DFT results

Q: What does HSE06@PBE give for ordered Ge₀.₇₅Si₀.₂₅O₂ (P2/m) ((010) in-plane biaxial strain of +2.4%)?
A: The computed smallest direct gap is 3.727 eV.

Task: estimate the HSE06 result for SiGe (R3m) (+0.5% biaxial strain in the (11-20) plane).
Answer: computed smallest direct gap 1.377 eV